Computed values

rhombohedral intermetallic ScAl3 (space group R-3m, #166) / r2SCAN / Eliashberg coupling constant λ: 0.22 / percentage of the electron-phonon coupling constant λ from the three lowest branches: 20 % / superconducting T_c: 0.00 K / anisotropic T_c: 0.00 K / phonon-enhanced Sommerfeld coefficient: 3.1 mJ/(K² mol of formula units) / DOS at E_F summed over both spin channels: 0.27 per eV per atom